When Ce2BaSnO6 (No. 146) (same cell size and shape as Ce2SnPbO6) is calculated with DFT (PBEsol), the mean distance to the closest neighbouring atom is 2.263 Å and the ⟨d⟩ from the Ba site to its 6 NNs is 2.751 Å.
When Sr2PbTiO6 (No. 99) ([110]–[001] shear strain: +1.5%) is calculated with DFT (PBE), the mean distance to the closest neighbouring atom is 2.100 Å and the smallest first-neighbour distance of strontium is 2.518 Å.
We ran DFT (PBEsol) on Tl2Ga2SbBi3 (No. 6) (same cell size and shape as In2Ga2SbBi3) and found that its mean distance to the closest neighbouring atom is 3.046 Å and its ⟨d⟩ from the Tl site to its 12 NNs is 3.409 Å.
We ran DFT (PBEsol) on hexagonal La2O3 (No. 164) (under biaxial strain of -3% in the (0001) plane, other dimensions fixed) and found that its mean distance to the closest neighbouring atom is 2.360 Å, its smallest first-neighbour distance of oxygen is 2.292 Å and its maximum distance from O to its first-shell neighbors is 2.633 Å.
We ran DFT (PBE) on Mg3PAs (No. 67) (under biaxial strain of -3% in the (100) plane, other dimensions fixed) and found that its mean distance to the closest neighbouring atom is 2.573 Å, its smallest first-neighbour distance of arsenic is 2.604 Å and its maximum distance from As to its first-shell neighbors is 2.646 Å.
When Zr4CN2 (No. 139) is calculated with DFT (PBEsol) (remark: doubtful), the mean distance to the closest neighbouring atom is 2.250 Å and the cell length c is 9.272 Å.
We ran r2SCAN meta-GGA on CuTaS3 (No. 62) (under biaxial strain of +1.5% in the (001) plane, other dimensions fixed) and found that its mean distance to the closest neighbouring atom is 2.280 Å, its smallest first-neighbour distance of sulfur is 2.271 Å and its maximum distance from S to its first-shell neighbors is 2.775 Å.
When RbTlSnF6 (P3m1) (on the lattice of CsTlSnF6) is calculated with DFT (PBE), the mean distance to the closest neighbouring atom is 2.193 Å and the ⟨d⟩ from the Rb site to its 9 NNs is 3.239 Å.
When BaFeO3 (No. 221) ([001]–[110] shear strain: +2.25%) is calculated with DFT-LDA, the mean distance to the closest neighbouring atom is 2.089 Å, the smallest first-neighbour distance of iron is 1.933 Å and the maximum distance from Fe to its first-shell neighbors is 1.933 Å.
When InGaNAs (No. 160) ([0001]–[1-100] shear strain: +3%) is calculated with DFT (PBE), the mean distance to the closest neighbouring atom is 2.156 Å, the smallest first-neighbour distance of nitrogen is 1.963 Å and the maximum distance from N to its first-shell neighbors is 1.963 Å.
We ran DFT (PBEsol) on Co3NiCu (No. 160) (uniaxially strained by +1.6% along [0001], zero transverse strain) and found that its mean distance to the closest neighbouring atom is 2.442 Å, its smallest first-neighbour distance of copper is 2.453 Å and its maximum distance from Cu to its first-shell neighbors is 2.563 Å.
We ran DFT (PBEsol) on HfCd2 (No. 227) and found that its mean distance to the closest neighbouring atom is 2.936 Å, its a-axis length is 7.853 Å and its ⟨d⟩ from the Cd site to its 6 NNs is 2.776 Å.
We ran DFT (PBEsol) on IrAl5 (R-3c) (on the lattice of CoAl5) and found that its mean distance to the closest neighbouring atom is 2.676 Å and its ⟨d⟩ from the Ir site to its 12 NNs is 2.717 Å.
We ran DFT (PBEsol) on ScCuS2 (No. 156) (uniaxially strained by -2.4% along [0001], zero transverse strain) and found that its mean distance to the closest neighbouring atom is 2.302 Å, its smallest first-neighbour distance of sulfur is 2.219 Å and its maximum distance from S to its first-shell neighbors is 2.511 Å.
When Pb2TiHfO6 (No. 123) is calculated with r2SCAN meta-GGA, the mean distance to the closest neighbouring atom is 2.145 Å, the a-axis length is 4.049 Å and the cell length c is 8.017 Å.
We ran DFT (PBEsol) on SnSi5C6 (No. 156) (uniaxially strained by -4.5% along [0001], zero transverse strain) and found that its mean distance to the closest neighbouring atom is 1.850 Å, its smallest first-neighbour distance of silicon is 1.795 Å and its maximum distance from Si to its first-shell neighbors is 1.909 Å.
We ran DFT (PBEsol) on Hf3Zr2B4N (No. 160) (same cell size and shape as Hf3Zr2C4N) and found that its mean distance to the closest neighbouring atom is 2.288 Å and its ⟨d⟩ from the B site to its 6 NNs is 2.322 Å.
When a two-dimensional structure of Re3Te2Se2Br (in-plane strain: +1%, biaxial) is calculated with DFT (PBE), the mean distance to the closest neighbouring atom is 2.578 Å, the thickness between the outermost atoms is 8.326 Å, the smallest first-neighbour distance of bromine is 2.531 Å and the maximum distance from Br to its first-shell neighbors is 2.531 Å.
When antiperovskite Ca3SnO (under biaxial strain of +1.5% in the (001) plane, other dimensions fixed) is calculated with DFT (PBE), the mean distance to the closest neighbouring atom is 2.639 Å, the smallest first-neighbour distance of oxygen is 2.419 Å and the maximum distance from O to its first-shell neighbors is 2.455 Å.
When a two-dimensional structure of NbO2 is calculated with DFT (PBE), the mean distance to the closest neighbouring atom is 2.079 Å, the thickness between the outermost atoms is 2.185 Å, the a-axis length is 3.065 Å and the ⟨d⟩ from the O site to its 3 NNs is 2.079 Å.
When MoSi3C4 (P3m1) (+4.5% shear strain between [11-20] and [1-100]) is calculated with r2SCAN meta-GGA, the mean distance to the closest neighbouring atom is 1.891 Å, the smallest first-neighbour distance of carbon is 1.871 Å and the maximum distance from C to its first-shell neighbors is 2.120 Å.
When VC (Fm-3m) (on the lattice of TaC) is calculated with DFT (PBE), the mean distance to the closest neighbouring atom is 2.237 Å and the ⟨d⟩ from the V site to its 6 NNs is 2.237 Å.
We ran DFT (PBE) on Na2ZnSi2O6 (Fdd2) (+2.25% uniaxial strain along [010], other dimensions held) and found that its mean distance to the closest neighbouring atom is 1.790 Å, its smallest first-neighbour distance of zinc is 1.967 Å and its maximum distance from Zn to its first-shell neighbors is 1.997 Å.
When Ca3CdF8 (Cmmm) (on the lattice of Ca3MgF8) is calculated with DFT (PBE), the mean distance to the closest neighbouring atom is 2.326 Å and the ⟨d⟩ from the Cd site to its 8 NNs is 2.335 Å.
When rutile SnO2 (P42/mnm) (+1.6% uniaxial strain along [001], other dimensions held) is calculated with DFT (PBEsol), the mean distance to the closest neighbouring atom is 2.067 Å, the smallest first-neighbour distance of oxygen is 2.067 Å and the maximum distance from O to its first-shell neighbors is 2.084 Å.
When Ba2BiTaO6 (No. 225) (same cell size and shape as Pb2BiTaO6) is calculated with DFT-LDA, the mean distance to the closest neighbouring atom is 2.185 Å and the ⟨d⟩ from the Ba site to its 12 NNs is 2.979 Å.
When NbW2Mo2Si10 (No. 69) (under biaxial strain of +1.6% in the (100) plane, other dimensions fixed) is calculated with DFT (PBEsol), the mean distance to the closest neighbouring atom is 2.628 Å, the smallest first-neighbour distance of molybdenum is 2.626 Å and the maximum distance from Mo to its first-shell neighbors is 2.686 Å.
We ran DFT (PBE) on Nb3Si (No. 223) (same cell size and shape as Mo3Si) and found that its mean distance to the closest neighbouring atom is 2.526 Å and its ⟨d⟩ from the Nb site to its 14 NNs is 2.851 Å.
When AgCrS2 (R3m) (-4.5% biaxial strain in the (0001) plane, other dimensions held) is calculated with DFT (PBEsol), the mean distance to the closest neighbouring atom is 2.315 Å, the smallest first-neighbour distance of sulfur is 2.295 Å and the maximum distance from S to its first-shell neighbors is 2.576 Å.
When a two-dimensional structure of ZrNCl (uniaxially strained in-plane by +1.5%, normal to a shortest lattice vector, remaining dimensions unchanged) is calculated with r2SCAN meta-GGA, the mean distance to the closest neighbouring atom is 2.349 Å, the thickness between the outermost atoms is 6.188 Å, the smallest first-neighbour distance of zirconium is 2.146 Å and the maximum distance from Zr to its first-shell neighbors is 2.157 Å.
We ran DFT (PBEsol) on 27R-SiC (uniaxially strained by -2.4% along [1-100], zero transverse strain) and found that its mean distance to the closest neighbouring atom is 1.860 Å, its smallest first-neighbour distance of silicon is 1.859 Å and its maximum distance from Si to its first-shell neighbors is 1.888 Å.
When YGaAl2N4 (P3m1) (on the lattice of InGaAl2N4) is calculated with DFT (PBE), the mean distance to the closest neighbouring atom is 1.935 Å and the ⟨d⟩ from the Y site to its 4 NNs is 2.161 Å.